DFT results

an isolated pair of neutral I and Ta atoms, lowest electronic state found, relative to the separate atoms
functional: scalar-relativistic CCSD(T)
remark: not checked against measurements; lacks spin-orbit coupling, which matters here
interaction energy (1.1 Å apart): 199.1 eV
interaction energy (1.2 Å apart): 132.3 eV
interaction energy (1.3 Å apart): 89.34 eV
interaction energy (1.4 Å apart): 60.66 eV
interaction energy (1.5 Å apart): 40.19 eV
interaction energy (1.6 Å apart): 26.01 eV

He + I system (two neutral atoms in free space), lowest state found, E(AB) − E(A) − E(B)
functional: scalar-relativistic MP2
remark: not checked against measurements
interaction energy (2.4 Å apart): 0.238 eV
interaction energy (2.6 Å apart): 0.110 eV
interaction energy (2.8 Å apart): 0.045 eV
interaction energy (3 Å apart): 0.015 eV

Nb + Lu system (two neutral atoms in free space), lowest state found, E(AB) − E(A) − E(B)
functional: scalar-relativistic Hartree-Fock
remark: not checked against measurements
interaction energy (0.35 Å apart): 9790.1 eV
interaction energy (0.4 Å apart): 6708.3 eV
interaction energy (0.45 Å apart): 4717.0 eV
interaction energy (0.5 Å apart): 3335.3 eV
interaction energy (0.6 Å apart): 1733.5 eV
interaction energy (0.7 Å apart): 979.6 eV

P + Ta system (two neutral atoms in free space), lowest state found, E(AB) − E(A) − E(B)
functional: scalar-relativistic LDA
remark: not checked against measurements; lacks spin-orbit coupling, which matters here
interaction energy (0.9 Å apart): 187.3 eV
interaction energy (1 Å apart): 117.1 eV
interaction energy (1.1 Å apart): 72.96 eV
interaction energy (1.2 Å apart): 45.49 eV
interaction energy (1.3 Å apart): 28.29 eV
interaction energy (1.4 Å apart): 16.64 eV

an isolated pair of neutral Se and In atoms, lowest electronic state found, relative to the separate atoms
functional: scalar-relativistic CCSD(T)
remark: not checked against measurements
interaction energy (0.45 Å apart): 3392.8 eV
interaction energy (0.5 Å apart): 2430.7 eV
interaction energy (0.6 Å apart): 1358.5 eV
interaction energy (0.7 Å apart): 816.9 eV
interaction energy (0.8 Å apart): 502.1 eV
interaction energy (0.9 Å apart): 306.4 eV

Cr + Zr system (two neutral atoms in free space), lowest state found, E(AB) − E(A) − E(B)
functional: scalar-relativistic PBE0
remark: not checked against measurements
interaction energy (0.6 Å apart): 901.4 eV
interaction energy (0.7 Å apart): 525.1 eV
interaction energy (0.8 Å apart): 298.4 eV
interaction energy (0.9 Å apart): 171.6 eV
interaction energy (1 Å apart): 100.7 eV
interaction energy (1.1 Å apart): 59.59 eV

Mn + Ni system (two neutral atoms in free space), lowest state found, E(AB) − E(A) − E(B)
functional: scalar-relativistic Hartree-Fock
remark: not checked against measurements
interaction energy (0.25 Å apart): 7582.8 eV
interaction energy (0.3 Å apart): 4891.6 eV
interaction energy (0.35 Å apart): 3331.6 eV
interaction energy (0.4 Å apart): 2367.1 eV
interaction energy (0.45 Å apart): 1637.7 eV
interaction energy (0.5 Å apart): 1140.2 eV

Co + Pt system (two neutral atoms in free space), lowest state found, E(AB) − E(A) − E(B)
functional: scalar-relativistic r2SCAN
remark: not checked against measurements
interaction energy (0.35 Å apart): 7506.1 eV
interaction energy (0.4 Å apart): 5077.6 eV
interaction energy (0.45 Å apart): 3558.5 eV
interaction energy (0.5 Å apart): 2560.7 eV
interaction energy (0.6 Å apart): 1368.8 eV
interaction energy (0.7 Å apart): 742.5 eV

Be + Zn system (two neutral atoms in free space), lowest state found, E(AB) − E(A) − E(B)
functional: scalar-relativistic r2SCAN
remark: not checked against measurements
interaction energy (2.4 Å apart): -0.106 eV

an isolated pair of neutral Kr and Rb atoms, lowest electronic state found, relative to the separate atoms
functional: scalar-relativistic LDA
remark: not checked against measurements
interaction energy (0.3 Å apart): 8479.0 eV
interaction energy (0.35 Å apart): 5732.7 eV
interaction energy (0.4 Å apart): 3968.5 eV
interaction energy (0.45 Å apart): 2856.3 eV
interaction energy (0.5 Å apart): 2133.7 eV
interaction energy (0.6 Å apart): 1157.6 eV

S + Rh system (two neutral atoms in free space), lowest state found, E(AB) − E(A) − E(B)
functional: scalar-relativistic Hartree-Fock
remark: not checked against measurements
interaction energy (2 Å apart): -0.391 eV

Sc + Os system (two neutral atoms in free space), lowest state found, E(AB) − E(A) − E(B)
functional: scalar-relativistic LDA
remark: not checked against measurements
interaction energy (0.7 Å apart): 647.0 eV
interaction energy (0.8 Å apart): 370.3 eV
interaction energy (0.9 Å apart): 214.9 eV

an isolated pair of neutral Co and Ta atoms, lowest electronic state found, relative to the separate atoms
functional: scalar-relativistic MP2
remark: not checked against measurements; lacks spin-orbit coupling, which matters here; less sure, as one determinant describes the pair poorly; far from CCSD(T), as second order isn't enough
interaction energy (1.8 Å apart): -5.105 eV
interaction energy (2 Å apart): -4.073 eV

O + Mo system (two neutral atoms in free space), lowest state found, E(AB) − E(A) − E(B)
functional: scalar-relativistic LDA
remark: not checked against measurements
interaction energy (1 Å apart): 31.86 eV
interaction energy (1.1 Å apart): 14.78 eV
interaction energy (1.2 Å apart): 4.613 eV
interaction energy (1.3 Å apart): -1.445 eV
interaction energy (1.4 Å apart): -4.856 eV
interaction energy (1.5 Å apart): -6.530 eV

Sn + Sb system (two neutral atoms in free space), lowest state found, E(AB) − E(A) − E(B)
functional: scalar-relativistic MP2
remark: not checked against measurements
interaction energy (1.5 Å apart): 32.73 eV
interaction energy (1.6 Å apart): 21.01 eV
interaction energy (1.8 Å apart): 7.679 eV
interaction energy (2 Å apart): 1.533 eV
interaction energy (2.2 Å apart): -1.088 eV
interaction energy (2.4 Å apart): -1.990 eV

Na + Cs system (two neutral atoms in free space), lowest state found, E(AB) − E(A) − E(B)
functional: scalar-relativistic PBE0
remark: not checked against measurements
interaction energy (3.25 Å apart): -0.380 eV

homonuclear pair of neutral iridium atoms in isolation, lowest state found, E(AB) − E(A) − E(B)
functional: scalar-relativistic CCSD(T)
remark: not checked against measurements
interaction energy (0.45 Å apart): 7772.6 eV
interaction energy (0.5 Å apart): 5429.9 eV
interaction energy (1 Å apart): 309.2 eV

Ne + Br system (two neutral atoms in free space), lowest state found, E(AB) − E(A) − E(B)
functional: scalar-relativistic ωB97M-V
remark: not checked against measurements
interaction energy (2.8 Å apart): 0.030 eV

K + Pd system (two neutral atoms in free space), lowest state found, E(AB) − E(A) − E(B)
functional: scalar-relativistic ωB97M-V
remark: not checked against measurements
interaction energy (0.6 Å apart): 899.4 eV
interaction energy (0.7 Å apart): 532.2 eV
interaction energy (0.8 Å apart): 311.5 eV
interaction energy (0.9 Å apart): 187.6 eV
interaction energy (1 Å apart): 116.8 eV
interaction energy (1.1 Å apart): 74.57 eV

Sr + Nb system (two neutral atoms in free space), lowest state found, E(AB) − E(A) − E(B)
functional: scalar-relativistic r2SCAN
remark: not checked against measurements
interaction energy (1.3 Å apart): 56.67 eV
interaction energy (1.4 Å apart): 37.53 eV
interaction energy (1.5 Å apart): 24.66 eV
interaction energy (1.6 Å apart): 16.03 eV
interaction energy (1.8 Å apart): 6.582 eV
interaction energy (2 Å apart): 2.395 eV

N + Te system (two neutral atoms in free space), lowest state found, E(AB) − E(A) − E(B)
functional: scalar-relativistic ωB97M-V
remark: not checked against measurements
interaction energy (1.6 Å apart): -1.130 eV
interaction energy (1.8 Å apart): -2.567 eV

Kr + Pd system (two neutral atoms in free space), lowest state found, E(AB) − E(A) − E(B)
functional: scalar-relativistic CCSD(T)
remark: not checked against measurements
interaction energy (1.6 Å apart): 12.37 eV
interaction energy (1.8 Å apart): 4.562 eV
interaction energy (2 Å apart): 1.383 eV
interaction energy (2.2 Å apart): 0.210 eV
interaction energy (2.4 Å apart): -0.148 eV

C + Fe system (two neutral atoms in free space), lowest state found, E(AB) − E(A) − E(B)
functional: scalar-relativistic PBE0
remark: not checked against measurements
interaction energy (0.35 Å apart): 897.5 eV
interaction energy (0.4 Å apart): 642.3 eV
interaction energy (0.45 Å apart): 467.5 eV
interaction energy (0.5 Å apart): 340.3 eV
interaction energy (0.6 Å apart): 179.3 eV
interaction energy (0.7 Å apart): 94.18 eV

an isolated pair of neutral Li and Pd atoms, lowest electronic state found, relative to the separate atoms
functional: scalar-relativistic ωB97M-V
remark: not checked against measurements
interaction energy (0.8 Å apart): 62.67 eV
interaction energy (0.9 Å apart): 38.27 eV
interaction energy (1 Å apart): 23.33 eV
interaction energy (1.1 Å apart): 14.22 eV
interaction energy (1.2 Å apart): 8.658 eV
interaction energy (1.3 Å apart): 5.197 eV

homonuclear pair of neutral lithium atoms in isolation, lowest state found, E(AB) − E(A) − E(B)
functional: scalar-relativistic PBE0
remark: not checked against measurements
interaction energy (0.6 Å apart): 29.18 eV
interaction energy (0.7 Å apart): 18.41 eV
interaction energy (0.8 Å apart): 12.23 eV
interaction energy (0.9 Å apart): 8.600 eV
interaction energy (1 Å apart): 6.380 eV
interaction energy (1.1 Å apart): 4.948 eV

an isolated pair of neutral Kr and Xe atoms, lowest electronic state found, relative to the separate atoms
functional: scalar-relativistic LDA
remark: the same calculation in r2SCAN missed its lab check on noble gases' repulsion below 80 eV
interaction energy (3.5 Å apart): -0.007 eV
interaction energy (3.75 Å apart): -0.035 eV

Na + Ca system (two neutral atoms in free space), lowest state found, E(AB) − E(A) − E(B)
functional: scalar-relativistic MP2
remark: not checked against measurements
interaction energy (1.5 Å apart): 11.46 eV
interaction energy (1.6 Å apart): 8.587 eV
interaction energy (1.8 Å apart): 5.264 eV
interaction energy (2 Å apart): 3.484 eV
interaction energy (2.2 Å apart): 2.331 eV
interaction energy (2.4 Å apart): 1.503 eV

Li + Br system (two neutral atoms in free space), lowest state found, E(AB) − E(A) − E(B)
functional: scalar-relativistic CCSD(T)
remark: not checked against measurements
interaction energy (1 Å apart): 26.94 eV
interaction energy (1.1 Å apart): 17.91 eV
interaction energy (1.2 Å apart): 11.16 eV
interaction energy (1.3 Å apart): 6.208 eV
interaction energy (1.4 Å apart): 2.662 eV
interaction energy (1.5 Å apart): 0.172 eV

Cd + Xe system (two neutral atoms in free space), lowest state found, E(AB) − E(A) − E(B)
functional: scalar-relativistic Hartree-Fock
remark: not checked against measurements
interaction energy (3.75 Å apart): 0.150 eV

H + Ba system (two neutral atoms in free space), lowest state found, E(AB) − E(A) − E(B)
functional: scalar-relativistic r2SCAN
remark: not checked against measurements
interaction energy (0.05 Å apart): 10381.8 eV
interaction energy (0.07 Å apart): 6478.7 eV
interaction energy (0.1 Å apart): 3761.2 eV
interaction energy (0.125 Å apart): 2612.4 eV
interaction energy (0.15 Å apart): 1919.9 eV
interaction energy (0.2 Å apart): 1153.5 eV

an isolated pair of neutral He and Ag atoms, lowest electronic state found, relative to the separate atoms
functional: scalar-relativistic MP2
remark: not checked against measurements
interaction energy (0.3 Å apart): 829.1 eV
interaction energy (0.35 Å apart): 572.8 eV
interaction energy (0.4 Å apart): 402.3 eV
interaction energy (0.45 Å apart): 287.9 eV
interaction energy (0.5 Å apart): 210.1 eV
interaction energy (0.6 Å apart): 118.2 eV

an isolated pair of neutral Ne and Ag atoms, lowest electronic state found, relative to the separate atoms
functional: scalar-relativistic PBE0
remark: not checked against measurements
interaction energy (1.1 Å apart): 50.85 eV
interaction energy (1.2 Å apart): 32.45 eV
interaction energy (1.3 Å apart): 20.69 eV
interaction energy (1.4 Å apart): 13.26 eV
interaction energy (1.5 Å apart): 8.565 eV
interaction energy (1.6 Å apart): 5.596 eV